1. AsNbO4 (space group P-1), Sn_As defect, substitution level 1/6: hybrid DFT (HSE06) (remark: doubtful: it includes the strain energy of another functional's geometry) substitution energy 1.12 eV
2. VNi2Si3 (space group R3m), As_Si defect (site 2 of 3), substitution level 1/12: DFT (r2SCAN) substitution energy 0.81 eV